First-principles data

At the r2SCAN+rVV10 level, an antipolar Pbca HfO2 (100) slab in vacuum (6 cation layers) (indices for (a, b, c) = (10.0, 5.2, 5.0) Å, 1 HF(ads) per 26 Å² on each side) (remark: not checked against measurements) shows a surface excess stress parallel to the cell edge of length 5.04 Å (positive values indicate tension) of -2.88 N/m, a surface stress σs perpendicular to the 5.04 Å cell vector (negative if compressive) of 0.16 N/m and an absolute value of the shear surface stress τxy with x parallel to the 5.04 Å lattice vector of 0.01 N/m.